First-principles data

PBEsol gives Al substituting for Pb (AlPb) (site 2 of 3) in Pb4Hf3TiO12 in Pm (12.5% Al-doped) (remark: doubtful: the moment doesn't fit the electron count, so bands are partly filled on this k-mesh) a total spin magnetic moment of the cell of 0.787 μB and a largest single-site spin moment (m_max) of 0.271 μB.
LDA predicts that a neutral vacant As site (VAs) in CsZn4P2As in P4/mmm (calculated in a cell of 32 atoms) (remark: doubtful) has a total spin magnetic moment of the cell of 0.001 μB and a largest single-site spin moment (m_max) of 0.000 μB.
r2SCAN predicts that a neutral vacant Na site (VNa) in K2NaInBr4 in P2/m (calculated in a cell of 32 atoms) has a total spin magnetic moment of the cell of 1 μB and a largest single-site spin moment (m_max) of 0.095 μB.
r2SCAN gives a neutral Li antisite on the Ca site (LiCa) (8-fold site) in Li4Ca3Si2N6 in C2/m (calculated in a cell of 30 atoms) (remark: doubtful: the moment doesn't fit the electron count, so bands are partly filled on this k-mesh) a total spin magnetic moment of the cell of 0.668 μB and a largest single-site spin moment (m_max) of 0.056 μB.
PBEsol predicts that a neutral W antisite on the Mn site (W_Mn) in VWMoMn in F-43m (calculated in a cell of 32 atoms) (remark: doubtful: the moment doesn't fit the electron count, so bands are partly filled on this k-mesh) has a total spin magnetic moment of the cell of 0.554 μB and a largest single-site spin moment (m_max) of 0.133 μB.
PBEsol+SOC gives a neutral O interstitial in CdFe2O4 in I41/amd (28-atom cell) a total spin magnetic moment of the cell of 0.096 μB, a largest single-site spin moment (m_max) of 3.753 μB and a maximum on-site orbital magnetic moment (absolute value) of 0.035 μB.
r2SCAN predicts that Re substituting for Ir (ReIr) in IrO2 in P42/mnm (1/8 substitution) (remark: doubtful) has a total spin magnetic moment of the cell of 0.727 μB.
GAM gives a neutral P antisite on the Al site (PAl) (next to 4 P) in Al5NP4 in I-4 (calculated in a cell of 30 atoms) a total spin magnetic moment of the cell of 0.000 μB and a largest single-site spin moment (m_max) of 0.000 μB.
PBEsol gives W substituting for Si (WSi) in zircon-type ZrSiO4 (1/6 substitution) a total spin magnetic moment of the cell of 1.999 μB and a largest single-site spin moment (m_max) of 1.228 μB.
OFR2 gives F substituting for O (3-fold site) in NiZnGeO4 in Cmcm (4.17% F) (remark: not the ground state; doubtful: the moment doesn't fit the electron count, so bands are partly filled on this k-mesh) a total spin magnetic moment of the cell of 11.42 μB and a largest single-site spin moment (m_max) of 1.595 μB.
WC gives a neutral H interstitial (H_i) in SrPdF6 in R-3 (calculated in a cell of 32 atoms) a total spin magnetic moment of the cell of 1 μB and a largest single-site spin moment (m_max) of 0.654 μB.
PBEsol predicts that a neutral vacant Cs site (VCs) in Cs2KRhF6 in Fm-3m (calculated in a cell of 40 atoms) has a total spin magnetic moment of the cell of 1 μB and a largest single-site spin moment (m_max) of 0.164 μB.
r2SCAN+rVV10 predicts that N substituting for O (NO) (4-fold site) in RbFeS2O8 in P-3 (1/24 substitution) (remark: not the ground state) has a total spin magnetic moment of the cell of 16 μB and a largest single-site spin moment (m_max) of 4.096 μB.
PBEsol gives a neutral F interstitial (F_i) in ZnSnO3 in R32 (calculated in a cell of 40 atoms) a total spin magnetic moment of the cell of 1 μB and a largest single-site spin moment (m_max) of 0.088 μB.
r2SCAN predicts that Rh substituting for Ta (RhTa) in wolframite-type GaTaO4 (1/4 substitution) has a total spin magnetic moment of the cell of 2 μB and a largest single-site spin moment (m_max) of 0.906 μB.
r2SCAN+D3(BJ) gives Sb substituting for Se (SbSe) (site 2 of 5) in Ga4Al4Te3Se5 in P3m1 (1/20 substitution) a total spin magnetic moment of the cell of 1 μB and a largest single-site spin moment (m_max) of 0.181 μB.
PBEsol gives Ti substituting for Sc (TiSc) (site 2 of 2) in Sc2InAl2N5 in I4mm (1/10 substitution) (remark: doubtful) a total spin magnetic moment of the cell of 0.330 μB and a largest single-site spin moment (m_max) of 0.117 μB.
vdW-DF-cx gives N substituting for O (NO) (site 1 of 4) in Zn2Si3O8 in C2/m (1/24 substitution) a total spin magnetic moment of the cell of 1 μB and a largest single-site spin moment (m_max) of 0.794 μB.
r2SCAN+D3(BJ) gives Ru substituting for Sc (RuSc) in cubic ScN (1/16 substitution) a total spin magnetic moment of the cell of 1 μB and a largest single-site spin moment (m_max) of 0.613 μB.
r2SCAN gives B substituting for Ge in LiNbO3-type ZnGeO3 in R3c (1 in 8) a total spin magnetic moment of the cell of 1 μB and a largest single-site spin moment (m_max) of 0.137 μB.
PBEsol predicts that H substituting for O (HO) in Ni2GeO4 in Fd-3m (1/16 substitution) has a total spin magnetic moment of the cell of 15 μB and a largest single-site spin moment (m_max) of 1.569 μB.
r2SCAN+rVV10 gives As substituting for S in RbKS in Pnma (1 in 8) a total spin magnetic moment of the cell of 1 μB and a largest single-site spin moment (m_max) of 0.656 μB.
WC gives Se substituting for F (SeF) in LaSF in P-6m2 (1/18 substitution) a total spin magnetic moment of the cell of 1 μB and a largest single-site spin moment (m_max) of 0.335 μB.
r2SCAN+rVV10 gives Co substituting for Cu in BaCu2O2 in I41/amd (1 in 12) a total spin magnetic moment of the cell of 2 μB and a largest single-site spin moment (m_max) of 1.799 μB.